Within LAK on r²SCAN geometries, a Zn atom (bonded to 4 O; 3.88 Å from the defect) at an O vacancy holding one H (charge +1; as H on metal; the missing O was bonded to 3 In and 1 Zn; nearest metals In at 2.0 Å, In at 2.3 Å, Zn at 2.6 Å, In at 2.7 Å and In at 3.6 Å) in amorphous In-Zn oxide (In:Zn = 1:3) (remark: such values missed their lab check; a learned potential made the glass; the sign means little, as η is near 1) is found to have a QCC C_Q for Zn-67 of 23.3 MHz.
*NiCl2 → *NiCl + *Cl on Ni2Al3(10-11) (Al-terminated) was studied in optB88-vdW//rev-vdW-DF2 (remark: the same calculation in rev-vdW-DF2 missed its lab check; it probably has a faster way to split), where its intrinsic activation energy of the surface step, from the adsorbed reactant equals 0.10 eV and its apparent activation barrier, referenced to the gas-phase reactant equals -5.45 eV.
One impact of a neutral 50 eV Ar atom on α-quartz SiO2(0001) with 9.7 geminal silanols per nm², after 6.3 exchanges per nm² of OH for Cl (incident along the normal, aimed at a point 0.1 Å from the highest Si atom, on a line that passes 1.97 Å from Cl 2.7 Å above the top and 1.32 Å from H 1.7 Å above the top, slab at 0 K, depths below the host's highest atom, negative above it) was studied in r²SCAN molecular dynamics (remark: the total energy wasn't well conserved; one trajectory, not a mean), where its substrate kinetic energy E_k at 26.5 fs equals 2.42 eV, its substrate kinetic energy E_k at 30.9 fs equals 2.85 eV, its substrate kinetic energy E_k at 39.8 fs equals 16.05 eV, its substrate kinetic energy E_k at 87.7 fs equals 19.84 eV, its substrate kinetic energy E_k at 209 fs equals 15.26 eV and its substrate kinetic energy E_k at 331 fs equals 13.92 eV.
Within DFT (PBEsol), an isolated Co adatom on strained Pt(111) (in-plane ε_xx = ε_yy = −1.5%) (remark: the same calculation in r2SCAN+rVV10 missed its lab check on metal adatoms) is found to have an adsorption energy referenced to the isolated gas-phase atom (negative if bound) of -4.387 eV.
Within harmonic transition-state theory on r²SCAN+rVV10//rev-vdW-DF2, the dissociation of adsorbed TaCl5 into adsorbed TaCl4 and Cl on the I-covered, Al-terminated Al3Ta(110) surface (4.3 I nm⁻²) (periodic surface cell of 1.4 square nanometres) (remark: the same calculation in rev-vdW-DF2 missed its lab check on clean surfaces' barriers; any barrier to entering the layer is left out) is found to have a log10 of the reactive sticking probability at 300 °C, assuming no blocking by the layer of -3.1.
Within r²SCAN molecular dynamics, the recoil ejection of AlO from the surface of initially bare Al(110), then modified (added O: 4.4 per nm²) (kick along the outward normal to the group AlO as a whole with ligands that it shared with its neighbours, which has 1 Al-Al, 3 Al-O and 1 O-Al bonds to the surface and whose Al lies 0.94 Å below the highest atom, 0.90 nm² cell at 0 K, one trajectory after a recoil of 11.85 eV, the departing fragment being the kicked atoms with any ligands that hung on them, less any that have broken away) is found to have a KE_⊥ of the departing fragment at 7.54 fs of 10.09 eV, a KE_⊥ of the departing fragment at 16.08 fs of 6.93 eV, a KE_⊥ of the departing fragment at 26.17 fs of 4.04 eV, a KE_⊥ of the departing fragment at 40.06 fs of 1.85 eV, a KE_⊥ of the departing fragment at 62.56 fs of 0.50 eV and a KE_⊥ of the departing fragment at 83.57 fs of 1.44 eV.
non-polar orthorhombic (Pbcn) HfO2 with Al on 6.25% of the cation sites and V on 6.25% of the cation sites (stress-free, one quasi-random Hf28Al2V2O64 cell) was studied in r²SCAN+rVV10, where its average effective coordination number of Al equals 5.7, its mean bond length at Al sites equals 1.936 Å, its average effective coordination number of Hf equals 5.8, its mean bond length at Hf sites equals 2.074 Å, its average effective coordination number of V equals 4.9 and its mean bond length at V sites equals 1.840 Å.
Within rev-vdW-DF2, Ti(N(CH3)2)3Cp adsorbed on Si-terminated C54-TiSi2(111) precovered with 4.4 I per nm² (1.82 nm² cell) is found to have a net adsorbate charge (Bader partitioning of the electron density) of 0.01 e, a ΔΦ_ads of -0.28 eV and a harmonic ν_max of the adsorbate of 3150 cm^-1.